Simulation summary

[r2SCAN with semicore states] InGaZnO4 quenched into the amorphous state at 270 K ps⁻¹, O atom (bonded to 3 Ga at 1.88 to 1.91 Å), defect-free, melt-quenched sample 2 (remark: such values missed their lab check; a learned potential made the glass): quadrupole coupling C_Q of ¹⁷O = 5.27 MHz